Computed values

HSE12s gives a neutral nitrogen vacancy defect (site 1 of 4) in monoclinic N7Nb3Ti4 in C2/m, No. 12 (42-atom cell) a mean density of states in a window of roughly ±0.4 eV centred on E_F of 0.326 states/eV per atom.
WC predicts that orthorhombic ordered Mo0.75W0.25Au2 in Imm2, No. 44 has a mean density of states in a window of roughly ±0.4 eV centred on E_F of 0.816 states/eV per atom.
optB88-vdW gives orthorhombic Ca2Ga4InPt3 in C222, No. 21 a mean density of states in a window of roughly ±0.4 eV centred on E_F of 0.451 states/eV per atom.
SG4 gives neutral palladium on the platinum site (next to 4 Pd, 6 Pt and 2 V) in monoclinic Pd2Pt4V in C2/m, No. 12 (28-atom cell) a mean density of states in a window of roughly ±0.4 eV centred on E_F of 1.041 states/eV per atom.
EV93 predicts that a vanadium-on-iron substitution (8-fold site) in xifengite (Fe5Si3) (1 in 20) has a mean density of states in a window of roughly ±0.4 eV centred on E_F of 0.829 states/eV per atom, a spin polarization near the Fermi level of -45.88 %, a net spin magnetization integrated over the cell of 32.58 μB and a largest atomic spin magnetic moment of 2.091 μB.
r²SCAN+rVV10 gives a niobium-on-tantalum substitution in tetragonal Ni6TaZn in P4/mmm, No. 123 (1 in 4) a mean density of states in a window of roughly ±0.4 eV centred on E_F of 0.746 states/eV per atom.
SG4 gives a copper-on-gold substitution in A15 AuTa3 in Pm-3n, No. 223 (1 in 8) a mean density of states in a window of roughly ±0.4 eV centred on E_F of 1.073 states/eV per atom.
r²SCAN gives a lead-on-indium substitution (site 2 of 2) in triclinic In4Pd5Pt4 in P-1, No. 2 (1 in 8) a mean density of states in a window of roughly ±0.4 eV centred on E_F of 0.423 states/eV per atom.